Calculated properties

r2SCAN meta-GGA predicts that PtHf2 in #139 has an enthalpy of formation of -0.80 eV atom⁻¹.

r2SCAN+rVV10 gives Sr2CuGaO3S in P4/nmm an enthalpy of formation of -2.27 eV atom⁻¹.

r2SCAN+rVV10 predicts that Ti4ZnBi2 in I4/mcm has an enthalpy of formation of -0.28 eV atom⁻¹.

r2SCAN+rVV10 predicts that Nb2CAs MAX phase in #194 has an enthalpy of formation of -0.78 eV atom⁻¹.

HSE06 hybrid DFT predicts that La2Ba2O5 in #14 has an enthalpy of formation of -3.08 eV atom⁻¹.

r2SCAN meta-GGA gives Sn6NiEr2 in #65 an enthalpy of formation of -0.46 eV atom⁻¹.

r2SCAN meta-GGA predicts that In2CaO4 in #227 has an enthalpy of formation of -2.25 eV atom⁻¹.

r2SCAN meta-GGA gives Ti3MgLa2Ca2O12 in #1 an enthalpy of formation of -3.51 eV atom⁻¹.